At the ωB97X-D3(BJ) level, the reactant complex of the gas-phase oxidative addition Rh(EtCp) + H2O → RhH(EtCp)(OH) (triplet spin state) shows a length of the O–H bond that is cleaved in the reaction of 0.97 Å, a Mayer bond order of the O–H bond broken in the reaction of 0.97, a rhodium–oxygen distance for the bond that the reaction forms of 2.28 Å, a Mayer bond order (MBO) of the Rh–O bond created during the reaction of 0.23, a rhodium–hydrogen distance for the bond that the reaction forms of 2.70 Å and a Mayer bond order (MBO) of the Rh–H bond created during the reaction of 0.00. At the ωB97X-D3(BJ) level, the transition state of the gas-phase oxidative addition IrCp + H2O → IrHCp(OH) (on the S = 0 spin surface) shows a d(O–H) of the breaking bond of 1.19 Å, a Mayer bond order for the O-H bond being cleaved of 0.48, an interatomic distance R(Ir-O) of the incipient bond of 2.08 Å, a Mayer bond order of the incipient Ir···O bond of 0.48, an interatomic distance R(Ir-H) of the incipient bond of 1.74 Å and a Mayer bond order of the incipient Ir···H bond of 0.54.